Computed values

We ran r2SCAN on AuNi$_2$Ca$_2$ (space group #71) and found that its reflectance (450 nm) is 52 %, its reflectance (550 nm) is 52 %, its reflectance (633 nm) is 50 % and its reflectance (650 nm) is 50 %.